Calculated properties

When Si2Te [Cmcm] (temperature: 300, grain: 1) is calculated with Boltzmann equation in r2SCAN+rVV10, the ⟨Γ/ω⟩ (phonon BTE, r2SCAN, 300 K) is 0.76 % and the fraction of the phonon thermal conductivity carried by interband tunneling at 300 K (r2SCAN BTE) is 0.37 %.

We ran r²SCAN on rock-salt SnAs [Fm-3m] and found that its ΔEf is -0.05 eV per atom.

When Ag15 Na2 Sr2 [R-3m] is calculated with GGA-PBEsol, the shear modulus G is 28 GPa and the modulus of elasticity is 75 GPa.

We ran r2SCAN, from the optical spectrum on Cu3 H2 Sn3 Zr3 [P-62m] and found that its free-carrier plasma frequency ωp is 2.98 eV.

We ran r²SCAN on the (01-12) surface of Ca1 Hg1 O2 [R-3m] and found that its γ_surf is 0.48 J m⁻².

When paratellurite (TeO2) is calculated with HSE, the magnetic moment is 0.00 μ_B/atom.

We ran r²SCAN on C4 Nb3 Zr1 [I4/mmm] and found that its atomic volume is 11.7 Å³/atom.

We ran r2SCAN+rVV10 on the (211) surface of Tl2SnTeSe4 [I4/mcm] and found that its γ_surf is 0.38 J m⁻².

When Au5 Pt4 [I4/mmm] is calculated with Ziman's formula (on r2SCAN's electron-phonon coupling, with PBEsol's spin-orbit correction), the relative increase in electron-phonon resistivity with temperature at 300 K in r²SCAN (spin-orbit correction included, if any) is 0.344 % per K.

When Ga3 Y1 Zr1 [Cmcm] is calculated with r²SCAN, the shear modulus G is 69 GPa and the modulus of elasticity is 166 GPa.

When Al1 Dy1 Ge1 [Cmcm] is calculated with GGA-PBEsol, the e-ph-limited resistivity at 300 K, minimised over current direction is 15.79 micro-ohm cm, the electrical resistivity anisotropy ratio (max/min) is 1.81, the resistivity due to phonon scattering at 77 K, calculated with Ziman's formula is 3.00 micro-ohm cm, the phonon-limited (1/ρ)(dρ/dT) at T = 300 K is 0.364 % per K, the τ_Drude(300 K) is 15.1 fs and the plasma frequency (PBEsol) is 4.07 eV.

When the (332) surface of Zr4AlGe [I422] is calculated with r²SCAN, the work function φ is 3.97 eV.

We ran Boltzmann equation in r2SCAN+U on Co1 Mg1 O2 [P21/m] and found that its r2SCAN+U BTE mode-averaged phonon linewidth normalized by frequency at 300 K is 1.40 %.

When Ba2PrOsO6 [C2/m] is calculated with r²SCAN (remark: 4f moments left out), the largest local moment is 1.36 Bohr magnetons, the magnetic polarization J is 0.00 T and the energetic preference for ferromagnetism over the lowest-lying alternative ordering is -55 meV per magnetic atom.

We ran r2SCAN+rVV10 on the (130) surface of CaBi2 [Cmcm] and found that its γ_surf is 0.57 J m⁻².

When Mo2 Si6 Ti1 [C222] is calculated with r²SCAN, the shear modulus G is 156 GPa and the modulus of elasticity is 370 GPa.

When the (001) surface of Bi2 O6 W1 [C2/m] is calculated with r²SCAN, the γ_surf is 0.59 J m⁻².

When Cs1 P1 Zn1 [P63/mmc] is calculated with r²SCAN, the shear modulus G is 26 GPa and the modulus of elasticity is 65 GPa.

When the (10-1) surface of MgHf5N6 [C2/m] is calculated with r²SCAN, the γ_surf is 1.64 J m⁻².

We ran r2SCAN+rVV10 on Ag1 In1 Se4 Zn2 [Pmn21] and found that its atomic volume is 24.9 Å³/atom.

When the (100) surface of B1 Mo1 W1 [Fmmm] is calculated with GGA-PBEsol, the work function φ is 5.06 eV.

We ran r²SCAN on Ge1 Nd1 Sc1 [I4/mmm] (remark: 4f moments left out) and found that its magnetic moment is 0.33 μ_B/atom.

We ran r²SCAN on Ca3 O6 W1 [R-3] and found that its shear modulus G is 53 GPa and its modulus of elasticity is 139 GPa.

We ran r2SCAN+U on AgFe2Mo3O12 [P-1] and found that its ρ_calc is 4.52 g/cm3 and its energy relative to the most stable decomposition products is 19 meV/atom.